pristine (-111) facet of m-HfO₂, surface Hf atom (bonded to 6 O, and to N of the adsorbate; 1.4 Å below the adsorbate-free surface's top heavy atom; one of 2 alike) beside intact adsorbed benzotriazole, coverage 0.76 × 10¹⁴ cm⁻²; r²SCAN on r²SCAN+rVV10 geometries (remark: at best metastable, as a reacted form is lower); ground-state Bader charge of Hf: 2.63 e; final-state partial charge on Hf from Bader analysis, including the charge of the core hole: 2.77 e; initial-state Hf 4f7/2 CLS range over like atoms (max − min): 0.08 eV